Calculated properties

[r2SCAN+rVV10] LiLaVO4 [P4/nmm, #129], ferromagnetic (remark: doubtful: it relaxed to a cell whose proportions differ from the given one's by over 8%): enthalpy of formation = -3.03 eV/atom
[DFT-PBE] HoFe4Si2 [Pmn21]: enthalpy of formation = -0.47 eV/atom
[MS2] Mg3SnSe2Te2 [Pmmm, #47]: enthalpy of formation = -0.84 eV/atom
[DFT (r2SCAN)] In6P5N [P31m, #157]: enthalpy of formation = -0.28 eV/atom
[PW91] Ge2BiSb3Te8 [Pm] (remark: doubtful: it includes the strain energy of another functional's geometry): enthalpy of formation = -0.12 eV/atom
[DFT (r2SCAN)] Ga5AlAs5P [P3m1, #156] (remark: doubtful: it includes the strain energy of another functional's geometry): enthalpy of formation = -0.48 eV/atom
[PBE+D3(BJ)] ordered Zr0.5Ti0.5O2 [P-3m1, #164]: enthalpy of formation = -3.01 eV/atom [experiment: ZrTiO4 (Pbcn): formation enthalpy -2024.1 kJ/mol (298 K)]
[DFT-PBEsol] Fe2GeS4 [Fd-3m, #227]: enthalpy of formation = -0.44 eV/atom